Simulation summary

formula  space group  case  method  result
Cs3Au3Sb2  R-3m  -  DD-r2SCANH with spin-orbit coupling  lowest direct band-to-band transition energy minus band gap in DD-r2SCANH 0.22 eV
FeTa2O6  Immm  -  PBE  total magnetic moment per atom 0.00 μB per atom
CoSeS  P2<sub>1</sub>3  transition: Curie  PBE linear response, Monte Carlo  Curie temperature from linear response 333 K
CoFeSe<sub>4</sub>  P2/m  spin polarization neglected  r2SCAN  modulus of elasticity in shear 77 GPa; Young's modulus 191 GPa